{"formula": "C1 Ge1 Si6", "sg": "Cmm2, No. 35", "xc": "DFT-PBEsol", "remark": "doubtful: the cell and its end members may not have kept one structure", "enthalpy of mixing ΔH_mix from the Cmme end members GeSi3 and CSi3 [meV/atom]": -83.09}
{"formula": "Mg2Cd4HgSe7", "sg": "R3m", "case": "P substituting for Se (site 3 of 7), 1 in 28", "xc": "hybrid DFT (HSE06)", "calculated E_gap (HOMO-LUMO) [eV]": 0.000}
{"formula": "Ni1 Pd2 Zn1", "sg": "Fm-3m, No. 225", "case": "neutral zinc vacancy defect (VZn), 32-atom cell, chemical potentials of the pure elements", "xc": "r2SCAN+rVV10", "remark": "doubtful: the run may have ended in a false, metastable or unconverged electronic or spin state", "formation enthalpy [eV]": 2.25}
{"formula": "1T-tantalum(IV) sulfide", "case": "germanium-for-tantalum substitution (GeTa), 1 out of 9", "xc": "r2SCAN+D3(BJ)", "mean density of states in a window of roughly ±0.4 eV centred on EF [states/eV per atom]": 0.381}
{"formula": "C1 Ge5 Si6", "sg": "C2, No. 5", "xc": "SevenNet-0 (machine-learned potential)", "E_f [eV/atom]": 0.10}
{"formula": "La1 O3(001) surface", "sg": "Cmcm, No. 63", "case": "8.3 Å thick film", "xc": "DFT (r2SCAN)", "ionization potential (IP) [eV]": 4.45}
{"formula": "thallium hexafluoroarsenate (TlAsF6)", "sg": "R-3, No. 148", "case": "(11-20) face, 11.3 Å thick film", "xc": "hybrid DFT (HSE06)", "mean distance to the closest neighbouring atom [Å]": 1.900, "z_max − z_min of the slab's atomic positions [Å]": 10.34, "minimum nearest-neighbour distance [Å]": 1.729}
{"formula": "Co1 Fe1 Ni4(110) surface", "sg": "Pmm2, No. 25", "case": "8.0 Å thick film", "xc": "DFT-PBEsol", "workfunction [eV]": 5.17}